Crystal, Symmetry, Functional, Remark, Energy of mixing from Ga2S3 and In2S3 in the Cc structure [meV/atom]
triclinic ordered In1.5Ga0.5S3, P1, HSE, doubtful: the cell and its end members may not have kept one structure, 11